Crystal; Symmetry; Case; Method; Remark; Result; experimental value
InGa3AsBi3; Amm2, No. 38; biaxially strained by +1% in the (001) plane; GAM; without LO-TO splitting; highest Γ-point phonon frequency 179 cm^-1; -
TiZrTaS6; P3m1; -; DFT-LDA; -; N(E) within ~0.2 eV of E_F 0.346 states/eV per atom; -
HfZr3P2; I4mm, No. 107; -; WC; -; N(E) within ~0.2 eV of E_F 0.566 states/eV per atom; -
LiClF2; C2/m; -; r²SCAN; -; total (electronic + ionic) dielectric constant 26; -
K2SrSnTe4; I-42m, No. 121; -; r²SCAN; doubtful; "one-third of the trace of the high-frequency dielectric tensor 5.927; polarization-averaged long-wavelength refractive index 2.434"; -
Zr2MoAu; P4/mmm, No. 123; -; r²SCAN; -; "N(E) within ~0.2 eV of E_F 0.751 states/eV per atom; average electron speed at the Fermi level 4.120 10⁵ m/s; directionally averaged bare plasma frequency 4.678 eV; ab-plane unscreened plasma frequency 4.531 eV; c-axis unscreened plasma energy 4.959 eV; ρ_0λ averaged over transport directions 11.06 10⁻¹⁶ Ω m²"; -
GaBNAs; Pmc2_1, No. 26; -; GGA-PBEsol; -; Debye temperature from elastic constants 502.8 K; -
HfNiSi; I4/mmm; -; GGA-PBEsol; -; electron-phonon resistivity at 300 K 19 μΩ cm; -
BaSnS2; Pm, No. 6; -; HSE; -; theoretical VBM–CBM gap 1.3 eV; BaSnS2 (monoclinic, P21/c): band gap 2.4 eV
SbNO; I2_12_12_1, No. 24; -; r²SCAN; -; lowest optical-branch frequency at the BZ center (negative for an imaginary mode) 143.8 cm^-1; -
ZrTiSe3S3; Pm, No. 6; -; optB88-vdW; -; "orientationally averaged effective hole mass (harmonic average) 0.532 m₀; formation energy referenced to the Pm phases of ZrTiS6 and ZrTiSe6 13.72 meV/atom"; -
SrZn2As2; P-3m1; -; revTPSS; -; theoretical VBM–CBM gap 0.5 eV; -